trigonal lithium metaniobate, Rh(Li) center
functional: DD-RSH-CAM
zero phonon line (electron capture at charge +3): 4.09 eV
relaxation energy (electron capture at charge +3): 0.96 eV
mean phonon energy (electron capture at charge +3): 79 meV
lower bound on the Huang Rhys factor (electron capture at charge +3): 12.1
classical barrier to nonradiative capture (electron capture at charge +3): 2.56 eV
emission peak if radiative (electron capture at charge +3): 3.14 eV

MgSe8Zn7 [F-43m, #216], Fe(i) center, alloy with ordered site occupancies
functional: r2SCAN with HSE06 band edges
remark: a lower state may be missing
zero phonon line (electron capture at charge +2): 1.42 eV
relaxation energy (electron capture at charge +2): 0.42 eV
mean phonon energy (electron capture at charge +2): 19 meV
lower bound on the Huang Rhys factor (electron capture at charge +2): 22.8
classical barrier to nonradiative capture (electron capture at charge +2): 0.60 eV
emission width at 300 K (electron capture at charge +2): 0.36 eV